the Σ31 (51-60)[0001] symmetric tilt grain boundary in hcp Ru by r2SCAN (remark: not checked against measurements; a lower structure may exist) => work of separation 4.77 J/m²
amorphous oxide of In and Ga in the atomic ratio 3:1, metal with a share of the trapped electrons at interstitial H (charge -1; with two electrons trapped on metals) by HSE06 on r2SCAN geometries (remark: such values missed their lab check, which had only other elements; a learned potential made the glass; most sites may ionize in a larger cell; some sites aren't minima in HSE06; some sites include a lasting rearrangement of the glass; most sites are probably less stable than at charge +1) => size of the quadrupole coupling C_Q of ¹¹⁵In (mean over the 7 sites where it's bonded to 5 O) 205 MHz